Computed values

We ran optB88-vdW//r²SCAN+rVV10 on the reaction O-H* + MoCl5 → O-MoCl4* + HCl at a full inhibitor layer of benzoic acid (bound by PhCOOH + OH* → C7H5O2* + H2O; 3.4 per nm²) on amorphous SiO2 with 4.1 OH per nm² (1.45 nm² cell) (remark: not checked against measurements; one patch of a glass that a learned potential made; the slab has a lower form) and found that its ΔE, separated reactants → adsorbed products is 0.21 eV and its reaction energy including product desorption, relative to the separated reactants is 0.70 eV. When the reaction [C6H5N]H* + Hf(OiPr)4 → [C6H5N]Hf(OiPr)3* + iPrOH (Hf(OiPr)4 = tetraisopropoxohafnium) at a full inhibitor layer of aniline (bound by aniline → C6H6N* + ½ H2; 2.7 per nm²) on clean W(110) (1.48 nm² slab cell, gas phase at 10 Pa) is calculated with transition-state theory on r²SCAN+rVV10 (remark: not checked against measurements; an unconfirmed saddle; the separated products may be too high; with estimated vibrations), the log10(net TOF / s⁻¹) at 150 °C, without competing reactions is -0.2, the log10(net TOF / s⁻¹) at 250 °C, without competing reactions is -1.1 and the log10(net TOF / s⁻¹) at 350 °C, without competing reactions is -1.8. We ran r²SCAN+rVV10 on H2 adsorbed on TiN(111) covered by a full O layer sitting where the next N layer would be, one-third H-terminated, with the O-MoF5* formed by O-H* + MoF6 → O-MoF5* + HF (supercell area of 0.93 nm²) and found that its dipole moment change per cell upon adsorption (positive end outward = positive) is 0.00 e Å, its change in work function upon adsorption is 0.01 eV, its ΔZPE for adsorption is 0.06 eV and its adsorption entropy ΔS_ads at 250 °C and 1 bar, harmonic approximation is -67 J/(mol K). When the reaction Ru(dmbd)(CO)2* + H2 → Ru(dmbd)(CO)(H2)* + CO on a-HfO2 substrate with 6.7 OH per nm² after the Ru(DMBD)(CO)3 precursor has reacted to give surface-bound Ru(DMBD)(CO)2 and free CO (1.19 nm² slab cell, gas phase at 10 Pa) is calculated with transition-state theory on rev-vdW-DF2//r²SCAN+rVV10 (remark: not checked against measurements; one patch of a glass that a learned potential made; the ligand could probably leave far faster unaided; the precursor's own reaction is doubtful; with estimated vibrations), the common logarithm of the forward reaction rate coefficient (per second, from the adsorbed state) at 250 °C is -4.5.